DFT results

## Si4As3NO2 [P1, triclinic]
r²SCAN results
remark: doubtful: the cell and its end members may not have kept one structure
ΔH_mix relative to Si2N2O (Cmc21) and Si2As2O (Cmc21): 116.0 meV atom⁻¹